{"compound": "tetragonal Ba-Mg-Cu compound BaMg2Cu2", "space_group": "I4/mmm, tetragonal", "system": "-0.75% [001] uniaxial strain", "method": "r²SCAN+SOC", "DOS within ~0.2 eV of E_F [states/eV per atom]": 0.545, "E_strain [meV atom⁻¹]": 0.181, "applied uniaxial stress (σ > 0 for tension) [GPa]": -0.249}
{"compound": "orthorhombic Ta-Mo-Ru-Pt compound TaMoRuPt", "space_group": "Ama2, orthorhombic", "method": "SG4", "DOS within ~0.2 eV of E_F [states/eV per atom]": 0.912}
{"compound": "trigonal barium molybdenum bismuth oxide (BaMoBiO6)", "space_group": "P312, trigonal", "method": "PBEsol", "DOS within ~0.2 eV of E_F [states/eV per atom]": 0.322, "Hill shear modulus [GPa]": 23.90, "Hill-averaged Young's modulus [GPa]": 64.71, "elastic stiffness c11 [GPa]": 156.2, "elastic stiffness c12 [GPa]": 110.2, "elastic stiffness c13 [GPa]": 39.88}
{"compound": "Sn4Te5", "space_group": "I4/m", "method": "PBEsol+D3(BJ)", "DOS within ~0.2 eV of E_F [states/eV per atom]": 0.514}
{"compound": "cubic tin silver germanide (SnAgGe)", "space_group": "F-43m, cubic", "system": "with the lattice vectors of SnPtGe", "method": "SOGGA", "DOS within ~0.2 eV of E_F [states/eV per atom]": 0.515}
{"compound": "hexagonal Al-Cu compound AlCu", "space_group": "P6/mmm, hexagonal", "system": "-1.2% [1-100] uniaxial strain", "method": "WC", "DOS within ~0.2 eV of E_F [states/eV per atom]": 0.306}
{"compound": "tetragonal silver mercury gallium oxide (AgHg2GaO4)", "space_group": "I-42m, tetragonal", "method": "MS1", "DOS within ~0.2 eV of E_F [states/eV per atom]": 0.314}
{"compound": "cubic Ta-Nb-Mo-Pd compound TaNbMoPd", "space_group": "F-43m, cubic", "method": "PBEsol+SOC", "DOS within ~0.2 eV of E_F [states/eV per atom]": 1.122}
{"compound": "cubic Ti-Zr-Mo compound TiZr2Mo", "space_group": "Fm-3m, cubic", "method": "OFR2", "DOS within ~0.2 eV of E_F [states/eV per atom]": 1.933, "mean carrier speed at the Fermi energy [10⁵ m/s]": 3.331}
{"compound": "BaAuCd3", "space_group": "I4mm", "method": "r2SCAN", "DOS within ~0.2 eV of E_F [states/eV per atom]": 0.582}
{"compound": "orthorhombic In2B3As3Sb2", "space_group": "Imm2, orthorhombic", "system": "at 16 GPa", "method": "HSE06", "DOS within ~0.2 eV of E_F [states/eV per atom]": 0.298}
{"compound": "tetragonal Hf-Zr-Pd compound HfZr2Pd", "space_group": "P4/mmm, tetragonal", "method": "HSE06", "DOS within ~0.2 eV of E_F [states/eV per atom]": 0.752, "mean carrier speed at the Fermi energy [10⁵ m/s]": 3.773}
{"compound": "PtIr2Cu3", "space_group": "P-6m2", "system": "+0.75% biaxial strain in the (0001) plane", "method": "HSE06", "DOS within ~0.2 eV of E_F [states/eV per atom]": 0.609, "E_strain [meV atom⁻¹]": 2.723, "mean in-plane normal stress in the tension-positive convention [GPa]": 3.978}
{"compound": "tetragonal Au-In compound Au6In", "space_group": "P4/mmm, tetragonal", "method": "PBEsol", "DOS within ~0.2 eV of E_F [states/eV per atom]": 0.318, "Hill shear modulus [GPa]": 25.10, "Hill-averaged Young's modulus [GPa]": 70.91, "elastic stiffness c11 [GPa]": 158.5, "elastic stiffness c12 [GPa]": 134.4, "elastic stiffness c13 [GPa]": 121.2}
{"compound": "CoN", "space_group": "F-43m", "method": "LDA", "DOS within ~0.2 eV of E_F [states/eV per atom]": 0.691, "mean carrier speed at the Fermi energy [10⁵ m/s]": 5.121}
{"compound": "hexagonal PdTe", "system": "+1% equibiaxial strain in (0001)", "method": "LDA", "DOS within ~0.2 eV of E_F [states/eV per atom]": 0.506, "mean carrier speed at the Fermi energy [10⁵ m/s]": 5.949, "E_strain [meV atom⁻¹]": 2.287, "mean in-plane normal stress in the tension-positive convention [GPa]": 1.893}
{"compound": "Ti2TaNbGe2", "space_group": "P-4m2", "system": "on the lattice of Sc2TaNbGe2", "method": "HISS+SOC", "DOS within ~0.2 eV of E_F [states/eV per atom]": 0.550}
{"compound": "trigonal strontium lanthanum silver antimonide (SrLaAg2Sb2)", "space_group": "P-3m1, trigonal", "method": "PBEsol", "DOS within ~0.2 eV of E_F [states/eV per atom]": 0.384, "Hill shear modulus [GPa]": 30.76, "Hill-averaged Young's modulus [GPa]": 78.17, "elastic stiffness c11 [GPa]": 125.3, "elastic stiffness c12 [GPa]": 49.53, "elastic stiffness c13 [GPa]": 37.85}
{"compound": "tetragonal Lu-In compound Lu5In", "space_group": "P4/mmm, tetragonal", "system": "with the lattice vectors of Y5In", "method": "r2SCAN", "DOS within ~0.2 eV of E_F [states/eV per atom]": 1.383}
{"compound": "tetragonal hafnium telluride (Hf3Te2)", "space_group": "I4/mmm, tetragonal", "system": "+4.5% [100] uniaxial strain", "method": "LDA", "DOS within ~0.2 eV of E_F [states/eV per atom]": 0.499, "E_strain [meV atom⁻¹]": 14.09, "applied uniaxial stress (σ > 0 for tension) [GPa]": 4.681}
{"compound": "trigonal Cu-In compound Cu3In2", "space_group": "P-3m1, trigonal", "method": "r2SCAN", "DOS within ~0.2 eV of E_F [states/eV per atom]": 0.231, "Drude ħω_p (rms average over x, y and z) [eV]": 6.895, "intraband plasma frequency ω_p (E ∥ ab) [eV]": 7.169, "c-axis Drude plasma frequency [eV]": 6.313, "ρ × λ (directional average) [10⁻¹⁶ Ω m²]": 12.00, "resistivity–mean free path product in the basal plane [10⁻¹⁶ Ω m²]": 11.11}
{"compound": "ScTe", "space_group": "P63/mmc", "system": "+1.6% biaxial strain in the (0001) plane", "method": "HSE06", "DOS within ~0.2 eV of E_F [states/eV per atom]": 0.434, "E_strain [meV atom⁻¹]": 3.277, "mean in-plane normal stress in the tension-positive convention [GPa]": 1.304}
{"compound": "cubic Ti-Zr-Mo-Ir compound TiZrMoIr", "space_group": "F-43m, cubic", "method": "LDA", "DOS within ~0.2 eV of E_F [states/eV per atom]": 0.813, "mean carrier speed at the Fermi energy [10⁵ m/s]": 3.718}
{"compound": "Ca2PdCuAl4", "space_group": "Amm2", "method": "r²SCAN+SOC", "DOS within ~0.2 eV of E_F [states/eV per atom]": 0.366}